When Li<sub>24</sub>Nb<sub>7</sub>WO<sub>28</sub> (space group #1) is calculated with r2SCAN, the density is 4.09 g/cm³, the energy above competing phases is 101 meV/atom and the cohesive energy is 5.24 eV/atom.
We ran r2SCAN on HfZr<sub>16</sub>Si<sub>7</sub> (space group #97) and found that its density is 6.39 g/cm³, its energy above competing phases is 63 meV/atom, its cohesive energy is 6.08 eV/atom and its states at Fermi level is 0.77 per eV per atom.
When MoBe (space group #63) is calculated with r2SCAN, the density is 7.54 g/cm³, the energy above competing phases is 25 meV/atom, the cohesive energy is 4.94 eV/atom and the states at Fermi level is 0.17 per eV per atom.
We ran r2SCAN on Ti<sub>5</sub>Ru<sub>6</sub>Al (space group #71) and found that its density is 8.49 g/cm³, its energy above competing phases is -4 meV/atom, its cohesive energy is 6.26 eV/atom and its states at Fermi level is 0.23 per eV per atom.
When Zr<sub>2</sub>(CN<sub>2</sub>)N<sub>2</sub> (space group #164) is calculated with r2SCAN+rVV10, the density is 4.76 g/cm³, the energy above competing phases is -70 meV/atom and the cohesive energy is 6.88 eV/atom.
When ScNiRh (space group Imma) is calculated with r2SCAN, the density is 7.74 g/cm³, the energy above competing phases is 72 meV/atom, the cohesive energy is 5.35 eV/atom and the states at Fermi level is 0.98 per eV per atom.
When Er<sub>2</sub>Pd<sub>3</sub>Al<sub>9</sub> (space group #63) is calculated with r2SCAN, the density is 6.35 g/cm³, the energy above competing phases is 15 meV/atom and the states at Fermi level is 0.49 per eV per atom.
We ran r2SCAN on Bi<sub>10</sub>Te<sub>3</sub> (space group #166) and found that its density is 8.64 g/cm³ and its cohesive energy is 2.37 eV/atom.